{"formula": "polar orthorhombic HfO2", "sg": "Pca2_1", "case": "complex formed by aluminum replacing hafnium and titanium replacing hafnium (Al_{Hf}–Ti_{Hf}), charge 0, spin 1/2, about C1 symmetry, nucleus: O with 1 Ti at 1.84 Å and 2 Hf at 2.23 to 2.37 Å, 2.76 Å from the atom with the most spin", "xc": "HSE06", "remark": "a lower, rearranged state exists; the electron may be partly the host's own", "isotropic ¹⁷O hyperfine coupling a [MHz]": -7.10, "axial ¹⁷O hyperfine coupling b (A∥ = a + 2b) [MHz]": -5.82, "quadrupole coupling eQVzz/h of ¹⁷O [MHz]": 2.06, "field-gradient asymmetry η": 0.29, "net spin on the atom (in its Voronoi cell) [electrons]": 0.033, "net s spin on the atom (in its PAW sphere) [electrons]": 0.001}
{"formula": "C-type Y2O3", "case": "copper replacing yttrium (Cu_{Y}), charge +2, spin 1, on the Y site with 6 O at a mean 2.28 Å, about C1 symmetry, nucleus: O with 1 Cu at 1.89 Å and 3 Y at 2.35 to 2.77 Å, 3.0 Å from the atom with the most spin", "xc": "r2SCAN on HSE06 geometries", "remark": "a lower, rearranged state exists; in a test radical the isotropic part was over 25% off the all-electron value", "isotropic ¹⁷O hyperfine coupling a [MHz]": -3.99, "axial ¹⁷O hyperfine coupling b (A∥ = a + 2b) [MHz]": -4.92}
{"formula": "sapphire (Al2O3)", "case": "complex formed by calcium replacing aluminum and hafnium replacing aluminum (Ca_{Al}–Hf_{Al}), charge +1, spin 1/2, about C1 symmetry, nucleus: O with 3 Al at 1.86 to 1.94 Å, 1 O at 2.12 Å and 1 Ca at 2.13 Å, 2.12 Å from the atom with the most spin", "xc": "PBEsol on HSE06 geometries", "isotropic ¹⁷O hyperfine coupling a [MHz]": -48.2, "axial ¹⁷O hyperfine coupling b (A∥ = a + 2b) [MHz]": -59.6, "quadrupole coupling eQVzz/h of ¹⁷O [MHz]": -4.89, "net spin on the atom (in its Voronoi cell) [electrons]": 0.369}
{"formula": "monoclinic ZrO2", "sg": "P21/c", "case": "Mg on Zr's site next to interstitial H, charge 0, spin 1/2, about C1 symmetry, nucleus: O with 2 Zr at 2.08 to 2.12 Å and 1 O at 2.35 Å, with the most spin", "xc": "r2SCAN on HSE06 geometries", "remark": "this charge is never the stable one; in a test radical the isotropic part was over 25% off the all-electron value", "isotropic ¹⁷O hyperfine coupling a [MHz]": -81.2, "axial ¹⁷O hyperfine coupling b (A∥ = a + 2b) [MHz]": -101}
{"formula": "HfZrO4", "sg": "Pc", "case": "Co on Hf's site, polar orthorhombic phase, Hf and Zr in alternate (001) planes, charge -3, spin 1, about C1 symmetry, nucleus: O with 1 Hf at 1.98 Å, 1 Zr at 2.04 Å and 1 Co at 2.09 Å, 2.09 Å from the atom with the most spin", "xc": "r2SCAN on HSE06 geometries", "remark": "in a test radical the isotropic part was over 25% off the all-electron value", "isotropic ¹⁷O hyperfine coupling a [MHz]": -13.7, "axial ¹⁷O hyperfine coupling b (A∥ = a + 2b) [MHz]": -2.12}
{"formula": "alpha-quartz GeO2", "sg": "P3_121", "case": "yttrium replacing germanium (Y_{Ge}), charge +2, spin 3/2, about C1 symmetry, nucleus: O with 2 Ge at 1.75 Å, 5.13 Å from the atom with the most spin", "xc": "r2SCAN on HSE06 geometries", "remark": "a lower, rearranged state exists; a state with opposed spins is lower; the ground state is unsure; in a test radical the isotropic part was over 25% off the all-electron value", "isotropic ¹⁷O hyperfine coupling a [MHz]": -2.43, "axial ¹⁷O hyperfine coupling b (A∥ = a + 2b) [MHz]": -3.26}
{"formula": "rock-salt MgO", "case": "osmium replacing magnesium (Os_{Mg}), charge +3, spin 3/2, about Oh symmetry, nucleus: O with 6 Mg at 2.08 to 2.14 Å, 3.6 Å from the atom with the most spin, mean of 8 alike", "xc": "DD-PBE0 on HSE06 geometries", "isotropic ¹⁷O hyperfine coupling a [MHz]": -0.33, "axial ¹⁷O hyperfine coupling b (A∥ = a + 2b) [MHz]": -0.22, "quadrupole coupling eQVzz/h of ¹⁷O [MHz]": -0.07, "net spin on the atom (in its Voronoi cell) [electrons]": 0.002}
{"formula": "α-quartz SiO2", "sg": "P3221", "case": "Hf on Si's site next to Hf on Si's site, charge -1, spin 1/2, about C1 symmetry, nucleus: O with 2 Hf at 1.93 to 1.97 Å, 1.97 Å from the atom with the most spin", "xc": "PBEsol on HSE06 geometries", "isotropic ¹⁷O hyperfine coupling a [MHz]": -8.63, "axial ¹⁷O hyperfine coupling b (A∥ = a + 2b) [MHz]": -10.1, "net spin on the atom (in its Voronoi cell) [electrons]": 0.086}